Calculated properties

| compound | space group | system | theory | remark | substitutional energy [eV] |
|---|---|---|---|---|---|
| UWB₄ | Cmmm | uranium-site zirconium (Zr_U), sublattice concentration 1/4 | PBEsol | - | -0.66 |
| CsAgTeS₃ | P2₁/c | sulfur-site selenium (Se_S) (site 3 of 3), sublattice concentration 1/12 | PBEsol+D3(BJ) | doubtful: it includes the strain energy of another functional's geometry | 0.45 |